Simulation summary

With PBEsol ΔSCF on HSE06 geometries, we obtain for an Al atom (bonded to 4 O at 1.81 to 2.05 Å and 1 N at 1.90 Å; bonded to the added N; 2.1 Å into the amorphous Al2O3 from the interface) at an O vacancy with added NH (charge 0; at the interface) in a stack of a-Al2O3 on a-InGaZn4O7 (remark: atoms' shifts narrowly missed their lab check; one small model of the interface; includes a wider rearrangement of the stack; atoms move off their sites; the frozen core made Al's shifts 12% off in test molecules) an Al 2p core-level shift with respect to the mean binding energy in the interior of a-Al2O3 without the defect of -0.42 eV, an Al 2p initial-state shift with respect to the average binding energy in the interior of the amorphous Al2O3 without the defect of -0.25 eV and a ΔBE(Al 2p), final-state component, w.r.t. avg. BE inside defect-free a-Al2O3 of -0.17 eV.